## Si(100)-(2×1), with one Cl on each dimer atom versus amorphous SiO2 with 4.1 OH per nm², initial uptake of (1-ethyl-1,4-cyclohexadiene)(ethylbenzene)ruthenium with no inhibitor, precursor at 10 Pa
transition-state theory on r²SCAN+rVV10 (no better than guessing on published processes) results
remark: this method missed its lab check on sticking probabilities; first steps on ideal surfaces, not a film's selectivity; one patch of a glass that a learned potential made; the limits are for a further step that takes 1 s or no time; the reference surface relaxed to a lower form; the slab has a lower form; this approach missed its lab check on selectivity; uptake on Cl-terminated Si may be too low; uptake on SiO2 is rough
lower limit on log10 of the uptake rate on Cl-terminated Si normalized to that on SiO2 at 150 °C: -19.3
upper limit of the log10 uptake rate ratio, Cl-terminated Si vs. SiO2, at 350 °C: -5.9